Simulation summary

[HSE06 ΔSCF on r²SCAN+rVV10 geometries] amorphous HfO2 with 6.7 F atoms/nm², surface F atom (bonded to Hf, and to Hf of the adsorbate; 2.1 Å below the adsorbate-free surface's top heavy atom; one of 2 alike) beside intact adsorbed HfCl4, surface coverage 0.84 nm⁻² (remark: its lab check passed, but had no case like this; one small patch, and a learned potential made the glass; the surface is metastable, as it has a lower form; a bond of the surface opens): F 1s BE (vs. E_vac of the adsorbate-free surface, one-point calibration to experiment) = 690.96 eV